Calculated properties

r2SCAN meta-GGA run on ScTi4C5 (I4/m) finished: magnetic moment per atom = 0.00 Bohr magnetons per atom
r2SCAN+U run on ZnNi4O8 (Imm2) finished: magnetic moment per atom = 0.15 Bohr magnetons per atom
r2SCAN meta-GGA run on LaZn3Si (I4mm) finished: magnetic moment per atom = 0.00 Bohr magnetons per atom
r2SCAN+rVV10 run on CsCuHg5As4Se12 (I-4) finished: magnetic moment per atom = 0.00 Bohr magnetons per atom
r2SCAN+rVV10 run on AlSi4As (P3m1) finished: magnetic moment per atom = 0.00 Bohr magnetons per atom
r2SCAN meta-GGA run on Hf2Ti3NbN6 (P4/mmm) finished: magnetic moment per atom = 0.00 Bohr magnetons per atom
HSE06 hybrid DFT run on MgAl2SiO6 (R3) finished: magnetic moment per atom = 0.00 Bohr magnetons per atom
r2SCAN meta-GGA run on TlAuS (Cmce) finished: magnetic moment per atom = 0.00 Bohr magnetons per atom
r2SCAN+rVV10 run on HgIn2Se3Br2 (C2) finished: magnetic moment per atom = 0.00 Bohr magnetons per atom
r2SCAN meta-GGA run on YRh3Ga2 (Imma) finished: magnetic moment per atom = 0.00 Bohr magnetons per atom
r2SCAN+rVV10 run on CsRbZn2MnTe4 (Ima2) finished: magnetic moment per atom = 0.00 Bohr magnetons per atom
r2SCAN+U run on Ni2FeF6 (P2_1/c) finished: magnetic moment per atom = 0.00 Bohr magnetons per atom
rev-vdW-DF2 run on CsBe2SbF8 (P-3) finished: magnetic moment per atom = 0.00 Bohr magnetons per atom
r2SCAN meta-GGA run on Co2InP (Pmmn) finished: magnetic moment per atom = 0.00 Bohr magnetons per atom
r2SCAN+rVV10 run on K4In3AlP4 (Pm) finished: magnetic moment per atom = 0.00 Bohr magnetons per atom
r2SCAN+rVV10 run on CaTiCl6 (R-3) finished: magnetic moment per atom = 0.00 Bohr magnetons per atom
r2SCAN meta-GGA run on Si2TeS3 (C2) finished: magnetic moment per atom = 0.00 Bohr magnetons per atom
r2SCANh run on Ge9Si (I-4) finished: magnetic moment per atom = 0.00 Bohr magnetons per atom
r2SCAN meta-GGA run on Na3P (Pmmn) finished: magnetic moment per atom = 0.00 Bohr magnetons per atom
r2SCAN meta-GGA run on BaGeO3 (P2_12_12_1) finished: magnetic moment per atom = 0.00 Bohr magnetons per atom
r2SCAN meta-GGA run on Na4Al2TaNbO10 (P21) finished: magnetic moment per atom = 0.00 Bohr magnetons per atom
r2SCAN meta-GGA run on Li18BeCl20 (P-42m) finished: magnetic moment per atom = 0.00 Bohr magnetons per atom
r2SCAN meta-GGA run on CdAu2SiS4 (P-4) finished: magnetic moment per atom = 0.00 Bohr magnetons per atom
r2SCAN meta-GGA run on Li6MgU2O7N2 (C2/m) finished: magnetic moment per atom = 0.00 Bohr magnetons per atom
r2SCAN meta-GGA run on Ca3Ta4O12F2 (R-3m) finished: magnetic moment per atom = 0.00 Bohr magnetons per atom
r2SCAN+U+rVV10 run on LuCuO3 (Pnma) finished: magnetic moment per atom = 0.00 Bohr magnetons per atom
r2SCAN meta-GGA run on Cu3Pd2PtO6 (Pmna) finished: magnetic moment per atom = 0.00 Bohr magnetons per atom
r2SCAN meta-GGA run on Ti2Nb2W2Zn (I4/mmm) finished: magnetic moment per atom = 0.00 Bohr magnetons per atom
r2SCAN meta-GGA run on Sc4NbV3Ir8Sb8 (C2) finished: magnetic moment per atom = 0.00 Bohr magnetons per atom
r2SCAN+rVV10 run on LiLa3Y3Al3Te2Se12 (P3) finished: magnetic moment per atom = 0.00 Bohr magnetons per atom
r2SCAN meta-GGA run on KNiF5 (P2_1) finished: magnetic moment per atom = 0.00 Bohr magnetons per atom
rev-vdW-DF2 run on 1T-PtS2 finished: magnetic moment per atom = 0.00 Bohr magnetons per atom